Simulation summary

Q: What does r²SCAN give for orthorhombic Y₃IrSn [Cmcm, No. 63]?
A: The 5p orbital population per Sn atom (occupied states) is 3.2 and the centre of gravity of the occupied Sn 5p states with respect to the Fermi energy is -2.07 eV.

Q: What does r²SCAN give for Ni5Cu3Zn3 [P1]?
A: The 3d orbital population per Ni atom (occupied states) is 9.0, the centre of gravity of the occupied Ni 3d states with respect to the Fermi energy is -1.63 eV, the 3d orbital population per Cu atom (occupied states) is 9.8, the centre of gravity of the occupied Cu 3d states with respect to the Fermi energy is -3.21 eV, the 3d orbital population per Zn atom (occupied states) is 10 and the centre of gravity of the occupied Zn 3d states with respect to the Fermi energy is -7.57 eV.

Task: estimate the r²SCAN+U result for monoclinic Ag₂CuPt₂O₆ [C2/m, No. 12].
Answer: 2p orbital population per O atom (occupied states) 4.9 and occupied O 2p band center relative to the valence band maximum -4.30 eV

Task: estimate the r²SCAN result for orthorhombic Rh₅Sn₃ [Pbam, No. 55].
Answer: 4d orbital population per Rh atom (occupied states) 8.4, centre of gravity of the occupied Rh 4d states with respect to the Fermi energy -2.40 eV, 5s orbital population per Sn atom (occupied states) 1.3, centre of gravity of the occupied Sn 5s states with respect to the Fermi energy -8.40 eV, 5p orbital population per Sn atom (occupied states) 2.5 and centre of gravity of the occupied Sn 5p states with respect to the Fermi energy -4.20 eV

Q: What does r²SCAN give for ZrTi2C3 [P-3m1]?
A: The 4d orbital population per Zr atom (occupied states) is 2.8, the 3d orbital population per Ti atom (occupied states) is 2.7, the 2p orbital population per C atom (occupied states) is 3.3 and the centre of gravity of the occupied C 2p states with respect to the Fermi energy is -2.86 eV.

Task: estimate the r²SCAN+rVV10 result for orthorhombic Ni₂CuBi₄ [Cmcm, No. 63].
Answer: 3d orbital population per Ni atom (occupied states) 8.9, centre of gravity of the occupied Ni 3d states with respect to the Fermi energy -2.13 eV, 3d orbital population per Cu atom (occupied states) 9.8, centre of gravity of the occupied Cu 3d states with respect to the Fermi energy -2.81 eV, 6s orbital population per Bi atom (occupied states) 1.9 and centre of gravity of the occupied Bi 6s states with respect to the Fermi energy -11.09 eV

Q: What does r²SCAN give for tetragonal Hf₂Fe₂CoIrAl₂ [P4̄m2, No. 115]?
A: The 5d orbital population per Ir atom (occupied states) is 8.0, the occupied Ir 5d band center relative to the valence band maximum is -3.54 eV, the 3p orbital population per Al atom (occupied states) is 2.4 and the occupied Al 3p band center relative to the valence band maximum is -3.43 eV.

Task: estimate the r²SCAN+rVV10 result for monoclinic C₇H₈O [P2₁, No. 4].
Answer: 2p orbital population per C atom (occupied states) 2.9, occupied C 2p band center relative to the valence band maximum -4.34 eV, 1s orbital population per H atom (occupied states) 0.7, occupied H 1s band center relative to the valence band maximum -5.51 eV, 2p orbital population per O atom (occupied states) 4.8 and occupied O 2p band center relative to the valence band maximum -3.85 eV

Task: estimate the r²SCAN result for Ca2Rh5GaB2 [P4/mbm].
Answer: 4d orbital population per Rh atom (occupied states) 8.4, centre of gravity of the occupied Rh 4d states with respect to the Fermi energy -2.64 eV, 4s orbital population per Ga atom (occupied states) 1.1, centre of gravity of the occupied Ga 4s states with respect to the Fermi energy -6.91 eV, 4p orbital population per Ga atom (occupied states) 2.3 and centre of gravity of the occupied Ga 4p states with respect to the Fermi energy -3.07 eV

Q: What does r²SCAN give for monoclinic ThPtH [P2₁/m, No. 11]?
A: The 6d orbital population per Th atom (occupied states) is 2.6, the centre of gravity of the occupied Th 6d states with respect to the Fermi energy is -3.57 eV, the 5f orbital population per Th atom (occupied states) is 0.6, the centre of gravity of the occupied Th 5f states with respect to the Fermi energy is -2.62 eV, the 5d orbital population per Pt atom (occupied states) is 8.9 and the centre of gravity of the occupied Pt 5d states with respect to the Fermi energy is -3.63 eV.

Q: What does r²SCAN give for CaSnO3 [Imma]?
A: The 5s orbital population per Sn atom (occupied states) is 0.6, the occupied Sn 5s band center relative to the valence band maximum is -6.39 eV, the 5p orbital population per Sn atom (occupied states) is 0.9, the occupied Sn 5p band center relative to the valence band maximum is -3.56 eV, the 2p orbital population per O atom (occupied states) is 5.2 and the occupied O 2p band center relative to the valence band maximum is -1.68 eV.

Q: What does r²SCAN give for LaAg2Ga2 [I4/mmm]?
A: The 4s orbital population per Ga atom (occupied states) is 1.2, the centre of gravity of the occupied Ga 4s states with respect to the Fermi energy is -6.54 eV, the 4p orbital population per Ga atom (occupied states) is 2.5 and the centre of gravity of the occupied Ga 4p states with respect to the Fermi energy is -2.31 eV.

Task: estimate the r²SCAN+rVV10 result for monoclinic C₁₄H₉IN₄O₂ [P2₁, No. 4].
Answer: 2p orbital population per N atom (occupied states) 2.8, occupied N 2p band center relative to the valence band maximum -5.66 eV, 5p orbital population per I atom (occupied states) 4.9 and occupied I 5p band center relative to the valence band maximum -1.58 eV

Task: estimate the r²SCAN result for monoclinic Y₂Mg₃Pd₂ [C2/m, No. 12].
Answer: 4d orbital population per Y atom (occupied states) 2.3, centre of gravity of the occupied Y 4d states with respect to the Fermi energy -1.87 eV, 4d orbital population per Pd atom (occupied states) 9.5 and centre of gravity of the occupied Pd 4d states with respect to the Fermi energy -3.45 eV

Task: estimate the r²SCAN+U result for monoclinic Zn₃Fe₃(AsO₄)₄ [P2₁/c, No. 14].
Answer: 3d orbital population per Zn atom (occupied states) 9.9, occupied Zn 3d band center relative to the valence band maximum -5.57 eV, 3d orbital population per Fe atom (occupied states) 6.1, occupied Fe 3d band center relative to the valence band maximum -3.58 eV, 4s orbital population per As atom (occupied states) 0.5 and occupied As 4s band center relative to the valence band maximum -10.28 eV

Task: estimate the r²SCAN+U result for rhombohedral Ta₃Mo(PO₄)₆ [R3, No. 146].
Answer: 2p orbital population per O atom (occupied states) 5.0 and occupied O 2p band center relative to the valence band maximum -4.70 eV

Task: estimate the r²SCAN+rVV10 result for C12H28BrN [I-4].
Answer: 2p orbital population per C atom (occupied states) 3.1, occupied C 2p band center relative to the valence band maximum -4.96 eV, 1s orbital population per H atom (occupied states) 0.7, occupied H 1s band center relative to the valence band maximum -5.21 eV, 2p orbital population per N atom (occupied states) 2.6 and occupied N 2p band center relative to the valence band maximum -6.54 eV

Q: What does r²SCAN+rVV10 give for triclinic C₂₈H₂₈O₂P₂ [P1̄, No. 2]?
A: The 2p orbital population per O atom (occupied states) is 5.0 and the occupied O 2p band center relative to the valence band maximum is -1.44 eV.

Task: estimate the r²SCAN result for tetragonal LaPd₄P₂ [P4₂/mnm, No. 136].
Answer: 3p orbital population per P atom (occupied states) 3.6 and centre of gravity of the occupied P 3p states with respect to the Fermi energy -4.21 eV

Q: What does r²SCAN give for orthorhombic NaCuMnSe₂S [Cmcm, No. 63]?
A: The 3d orbital population per Cu atom (occupied states) is 9.6, the centre of gravity of the occupied Cu 3d states with respect to the Fermi energy is -2.60 eV, the 3d orbital population per Mn atom (occupied states) is 5.3, the centre of gravity of the occupied Mn 3d states with respect to the Fermi energy is -3.46 eV, the 4p orbital population per Se atom (occupied states) is 4.8 and the centre of gravity of the occupied Se 4p states with respect to the Fermi energy is -2.92 eV.

Q: What does r²SCAN give for tetragonal Mg₄ZnIn₄ [I4/mmm, No. 139]?
A: The 3d orbital population per Zn atom (occupied states) is 10, the centre of gravity of the occupied Zn 3d states with respect to the Fermi energy is -7.51 eV, the 5s orbital population per In atom (occupied states) is 1.5, the centre of gravity of the occupied In 5s states with respect to the Fermi energy is -5.21 eV, the 5p orbital population per In atom (occupied states) is 2.6 and the centre of gravity of the occupied In 5p states with respect to the Fermi energy is -3.16 eV.

Task: estimate the r²SCAN+rVV10 result for monoclinic InSb₂Te [C2/m, No. 12].
Answer: 5s orbital population per In atom (occupied states) 1.4, centre of gravity of the occupied In 5s states with respect to the Fermi energy -5.09 eV, 5p orbital population per In atom (occupied states) 1.7, 5s orbital population per Sb atom (occupied states) 1.7, centre of gravity of the occupied Sb 5s states with respect to the Fermi energy -9.25 eV and 5p orbital population per Sb atom (occupied states) 3.2

Task: estimate the r²SCAN result for monoclinic Nb₅S₂ [C2/c, No. 15].
Answer: 4d orbital population per Nb atom (occupied states) 4.3, centre of gravity of the occupied Nb 4d states with respect to the Fermi energy -2.47 eV, 3p orbital population per S atom (occupied states) 4.2 and centre of gravity of the occupied S 3p states with respect to the Fermi energy -6.73 eV

Q: What does r²SCAN give for cubic FeRhPdCu [F4̄3m, No. 216]?
A: The 3d orbital population per Cu atom (occupied states) is 9.7 and the centre of gravity of the occupied Cu 3d states with respect to the Fermi energy is -2.23 eV.